First-principles data

When BaInP in P4/nmm is calculated with PBEsol, the average DOS within approximately ±0.4 eV of the Fermi level is 0.328 states/eV per atom.
When a neutral C vacancy (site 3 of 4) in Ta7VC8 in P-1 (32-atom cell) is calculated with r2SCAN+SOC, the average DOS within approximately ±0.4 eV of the Fermi level is 0.348 states/eV per atom.
When Si at the Se position in 1T-PtSe2 (1 of 18 replaced) is calculated with PBEsol, the average DOS within approximately ±0.4 eV of the Fermi level is 0.240 states/eV per atom.
When tetragonal V-Pt-Au compound VPt12Au3 in P4/mmm is calculated with PBEsol, the average DOS within approximately ±0.4 eV of the Fermi level is 1.090 states/eV per atom.
When orthorhombic Pd11SiIn4 in Immm (middle impurity pair) is calculated with r2SCAN+SOC, the average DOS within approximately ±0.4 eV of the Fermi level is 0.354 states/eV per atom.
When Al at the Sn position in monoclinic Au3SnP7 (gold tin phosphide) in P2_1/m (1 of 4 replaced) is calculated with PBEsol, the average DOS within approximately ±0.4 eV of the Fermi level is 0.120 states/eV per atom.
We ran LDA on a neutral Co monovacancy (site 3 of 3) in tetragonal Y2FeCo3Si4 (yttrium iron cobalt silicide) in P-4m2 (40-atom host supercell) and found that its average DOS within approximately ±0.4 eV of the Fermi level is 0.620 states/eV per atom.
We ran vdW-DF-cx on a neutral Au-on-Ag antisite in AuAg2Sn in P4/mmm (32-atom cell) and found that its average DOS within approximately ±0.4 eV of the Fermi level is 0.306 states/eV per atom.
When BaAu2GaSi in Cmme is calculated with HSE06, the average DOS within approximately ±0.4 eV of the Fermi level is 0.417 states/eV per atom.
When orthorhombic Y-Co-Ni-Ga compound Y4CoNi2Ga in Pmm2 is calculated with r2SCAN, the average DOS within approximately ±0.4 eV of the Fermi level is 0.831 states/eV per atom and the ΔE_mix vs. Pmm2 Y4Co3Ga and Pmm2 Y4Ni3Ga is 25.89 meV atom⁻¹.
When Pb at the Ga position in orthorhombic La-Pd-Ga compound LaPd4Ga in Cmmm (1 of 6 replaced) is calculated with r2SCAN-L, the average DOS within approximately ±0.4 eV of the Fermi level is 0.383 states/eV per atom.
When Sn at the Al position (next to 8 Al and 4 Ti) in tetragonal Ti-Ta-Al compound TiTaAl4 in I-4m2 (1 of 16 replaced) is calculated with r2SCAN+SOC, the average DOS within approximately ±0.4 eV of the Fermi level is 0.472 states/eV per atom.
We ran r2SCAN on Y at the Ba position in cubic BaFeO3 (barium iron oxide) in Pm-3m (1 of 7 replaced) and found that its average DOS within approximately ±0.4 eV of the Fermi level is 0.191 states/eV per atom, its spin polarisation near the Fermi level is 5.15 %, its net magnetic moment of the simulation cell (spin only) is 27.93 μB and its maximum atom-resolved spin moment is 3.431 μB.
When Pd at the Al position (site 1 of 2) in D022 VAl3 (1 of 27 replaced) is calculated with PBEsol, the average DOS within approximately ±0.4 eV of the Fermi level is 0.457 states/eV per atom.
We ran BEEF-vdW on phi-AgIn2 in I4/mcm and found that its average DOS within approximately ±0.4 eV of the Fermi level is 0.442 states/eV per atom.
We ran r2SCAN+SOC on Pt substituting for Ca in CaTi2O4 in Cmcm (1 in 6) and found that its average DOS within approximately ±0.4 eV of the Fermi level is 0.380 states/eV per atom.